Simulation summary

compound; space group; case; functional; ionization potential (IP) [eV]
CaAsTe₃; R3̄; free-standing 2D crystal, 3L; r2SCAN+D4; 5.9